Computed values

Cd3SSeTe (Cm) | GGA-PBEsol | bulk modulus: 51 GPa
ordered Ta0.5Nb0.5W5 (P-1) | SevenNet-0 (machine-learned potential) | bulk modulus: 282 GPa
Cs2CaI3Cl (Immm) | PET-MAD-S 1.6 (machine-learned potential) | bulk modulus: 13 GPa
Ti4SnC2Se (P-6m2) | GGA-PBEsol | bulk modulus: 157 GPa
Sc2Ru4BCSi2 (Amm2) | GGA-PBEsol | bulk modulus: 212 GPa
Cs2CuAuCl6 (I4/mmm) | MACE-MPA-0 (machine-learned potential) | bulk modulus: 14 GPa
Mg3CdZn4Se8 (P3m1) | PET-OMAD-S (machine-learned potential) | bulk modulus: 53 GPa
ZnHg4SSeTe3 (Cm) | GGA-PBEsol | bulk modulus: 47 GPa
RbKBaSrBr6 (R3) | PET-OMAD-S+D3(BJ) (machine-learned potential) | bulk modulus: 19 GPa
Ti3Ga (Pm-3n) | PET-OMAD-S (machine-learned potential) | bulk modulus: 112 GPa
CsRb3TlBr5 (P1) | HSE12s | bulk modulus: 12 GPa
Zr3As (Pm-3n) | DFT-LDA | bulk modulus: 122 GPa
SnGeSi2O8 (Cmmm) | PET-OMAD-S (machine-learned potential) | bulk modulus: 245 GPa
NaLaScNbO6 (R3) | GGA-PBEsol | bulk modulus: 97 GPa
TiRuCN (Pmm2) | MACE-MPA-0 (machine-learned potential) (remark: doubtful: the cell is unstable against strain in DFT) | bulk modulus: 243 GPa
LuTiN2 (R-3m) | GGA-PBEsol | bulk modulus: 238 GPa
Hf3RuIn2 (P4/mmm) | PET-OMAD-S (machine-learned potential) | bulk modulus: 112 GPa
SrZr2Pt2 (I4/mmm) | PET-OMat-S (machine-learned potential) | bulk modulus: 92 GPa
Ti2Ga (P63/mmc) | r²SCAN | bulk modulus: 130 GPa
FrPbF3 (R3c) | GGA-PBEsol | bulk modulus: 38 GPa
Zn3Al (C2/m) | optB88-vdW | bulk modulus: 74 GPa
ordered GaP0.25As0.75 (I-42m) | GGA-PBEsol | bulk modulus: 73 GPa
Nb2Pt3 (Immm) | MACE-MPA-0 (machine-learned potential) | bulk modulus: 219 GPa
TlGeI3 (R-3) | GGA-PBEsol | bulk modulus: 17 GPa
galena (PbS) (Fm-3m) | PET-OMAD-S (machine-learned potential) | bulk modulus: 53 GPa; vs experiment: bulk modulus = 62.2 GPa (300 K)
HfNi2Cu (I4/mmm) | MACE-MPA-0 (machine-learned potential) | bulk modulus: 166 GPa
LaPtTe (P-6m2) | rev-vdW-DF2 | bulk modulus: 88 GPa
Ga2Al2NP3 (C2) | GFN1-xTB (tight binding) | bulk modulus: 73 GPa
Sr2PtAu (P4/mmm) | PET-OMat-S (machine-learned potential) | bulk modulus: 45 GPa
LiBSiS4 (I-4) | PET-OMAD-S (machine-learned potential) | bulk modulus: 46 GPa
K2MgZnSTe2 (Cm) | PET-OMat-S (machine-learned potential) | bulk modulus: 21 GPa
Hf3Ti3MoW2Cu3 (Imm2) | GGA-PBEsol | bulk modulus: 167 GPa